r²SCAN on HSE06 geometries run on α-quartz SiO2 (P3221), B on Si's site next to P on Si's site, charge +1, spin 1/2, about C1 symmetry, nucleus: O with 1 B at 1.46 Å and 1 Si at 1.67 Å, 2.17 Å from the atom with the most spin (remark: in a test radical the isotropic part was over 25% off the all-electron value) finished: ¹⁷O A_iso = -64.4 MHz, axial component of the ¹⁷O hyperfine tensor, (A∥ − A_iso)/2 = -65.6 MHz
r²SCAN on HSE06 geometries run on monoclinic ZrO2 (No. 14), Ti-on-Zr substitution, charge +2, spin 1, about C1 symmetry, nucleus: O with 1 Ti at 2.11 Å and 2 Zr at 2.27 to 2.33 Å, with the most spin (remark: a lower, rearranged state exists; in a test radical the isotropic part was over 25% off the all-electron value) finished: ¹⁷O A_iso = -45.7 MHz, axial component of the ¹⁷O hyperfine tensor, (A∥ − A_iso)/2 = -57.2 MHz
DD-PBE0 on HSE06 geometries run on HfZrO4 (Pc), Ti on Hf's site, polar orthorhombic phase, Hf and Zr in alternate (001) planes, charge -1, spin 1/2, about C1 symmetry, nucleus: O with 2 Zr at 2.11 to 2.22 Å, 1 Ti at 2.14 Å and 1 Hf at 2.23 Å, 2.14 Å from the atom with the most spin finished: ¹⁷O A_iso = 2.33 MHz, axial component of the ¹⁷O hyperfine tensor, (A∥ − A_iso)/2 = -1.19 MHz, C_Q(¹⁷O) = -1.52 MHz, N↑ − N↓ in the atom's Voronoi cell = 0.006 electrons
PBEsol on HSE06 geometries run on monoclinic HfO2 (P21/c), interstitial Ru, charge -1, spin 1/2, about C1 symmetry, nucleus: O with 1 Ru at 2.11 Å and 4 Hf at 2.13 to 2.35 Å, 2.11 Å from the atom with the most spin (remark: this charge is never the stable one) finished: ¹⁷O A_iso = -9.71 MHz, axial component of the ¹⁷O hyperfine tensor, (A∥ − A_iso)/2 = -1.05 MHz, C_Q(¹⁷O) = -2.66 MHz, N↑ − N↓ in the atom's Voronoi cell = 0.005 electrons
DD-PBE0 on HSE06 geometries run on sapphire (Al2O3), complex of a N-on-O substitution and a H interstitial, charge -1, spin 1/2, about C1 symmetry, nucleus: O with 4 Al at 1.87 to 1.98 Å and 1 H at 2.04 Å, 2.04 Å from the atom with the most spin, mean of 2 alike (remark: this charge is never the stable one) finished: ¹⁷O A_iso = -40.1 MHz, axial component of the ¹⁷O hyperfine tensor, (A∥ − A_iso)/2 = -9.11 MHz, C_Q(¹⁷O) = 2.33 MHz, N↑ − N↓ in the atom's Voronoi cell = 0.049 electrons
DD-PBE0 on HSE06 geometries run on beta-Ga2O3 (C2/m), Fe on Ga's site, charge 0, spin 5/2, on the Ga site with 6 O at a mean 2.00 Å, about Cs symmetry, nucleus: O with 2 Ga at 1.83 to 1.95 Å and 1 Fe at 1.96 Å, 1.96 Å from the atom with the most spin, mean of 2 alike finished: ¹⁷O A_iso = -13.3 MHz, axial component of the ¹⁷O hyperfine tensor, (A∥ − A_iso)/2 = -2.55 MHz, C_Q(¹⁷O) = 4.38 MHz, N↑ − N↓ in the atom's Voronoi cell = 0.134 electrons
HSE06 run on wurtzite GaN (P63mc), O on N's site next to a vacancy of Ga, charge 0, spin 1, about Cs symmetry, nucleus: O with 3 Ga at 1.90 to 1.91 Å, part of the defect, 3.61 Å from the atom with the most spin (remark: the ground state is unsure) finished: ¹⁷O A_iso = 0.52 MHz, axial component of the ¹⁷O hyperfine tensor, (A∥ − A_iso)/2 = -0.29 MHz, C_Q(¹⁷O) = 5.75 MHz, EFG asymmetry parameter η = 0.03, N↑ − N↓ in the atom's Voronoi cell = 0.002 electrons, atomic p spin population ρ_p (PAW sphere) = 0.002 electrons
r²SCAN on HSE06 geometries run on wurtzite ZnO (No. 186), complex of a N-on-O substitution and a Zn vacancy, charge -2, spin 1/2, about Cs symmetry, nucleus: O with 4 Zn at 1.95 to 2.03 Å, 3.06 Å from the atom with the most spin, mean of 2 alike (remark: in a test radical the isotropic part was over 25% off the all-electron value) finished: ¹⁷O A_iso = -13.3 MHz, axial component of the ¹⁷O hyperfine tensor, (A∥ − A_iso)/2 = -3.68 MHz
r²SCAN on HSE06 geometries run on InGaZnO4 (P2/m), Sn on Ga's site next to interstitial O, Ga and Zn ordered in rows, charge 0, spin 1/2, about C1 symmetry, nucleus: O with 1 Ga at 1.96 Å and 3 In at 2.14 to 2.32 Å, 2.38 Å from the atom with the most spin (remark: this charge is never the stable one; in a test radical the isotropic part was over 25% off the all-electron value) finished: ¹⁷O A_iso = -35.2 MHz, axial component of the ¹⁷O hyperfine tensor, (A∥ − A_iso)/2 = -17.8 MHz
DD-PBE0 on HSE06 geometries run on rutile (TiO2), W-on-Ti substitution, charge +1, spin 1/2, about D2h symmetry, nucleus: O with 1 W at 1.92 Å and 2 Ti at 2.05 Å, 1.92 Å from the atom with the most spin, mean of 2 alike finished: ¹⁷O A_iso = 1.57 MHz, axial component of the ¹⁷O hyperfine tensor, (A∥ − A_iso)/2 = 1.11 MHz, C_Q(¹⁷O) = 1.28 MHz, N↑ − N↓ in the atom's Voronoi cell = -0.005 electrons
r²SCAN on HSE06 geometries run on zircon-type HfSiO4, O vacancy, charge +1, spin 1/2, about Cs symmetry, nucleus: O with 1 Si at 1.63 Å and 2 Hf at 2.14 to 2.22 Å, 3.47 Å from the atom with the most spin, mean of 2 alike (remark: this charge is never the stable one; in a test radical the isotropic part was over 25% off the all-electron value) finished: ¹⁷O A_iso = -7.26 MHz, axial component of the ¹⁷O hyperfine tensor, (A∥ − A_iso)/2 = -2.91 MHz
r²SCAN on HSE06 geometries run on rutile SnO2, Fe-on-Sn substitution, charge -1, spin 5/2, about D2h symmetry, nucleus: O with 2 Sn at 2.03 to 2.04 Å and 1 Fe at 2.04 Å, 2.04 Å from the atom with the most spin, mean of 4 alike (remark: in a test radical the isotropic part was over 25% off the all-electron value) finished: ¹⁷O A_iso = -13.8 MHz, axial component of the ¹⁷O hyperfine tensor, (A∥ − A_iso)/2 = -2.39 MHz